Calculated properties

According to HSE06, a Ga–Te defect pair (Ga$_{As}$–Te$_{As}$) in ZB gallium arsenide (q = 0, S = 1/2, approximate Cs symmetry) has a net spin magnetization summed over all As sites of 0.32 electrons, a net spin magnetization summed over all Ga sites of 0.64 electrons and a net spin magnetization summed over all Te sites of 0.04 electrons.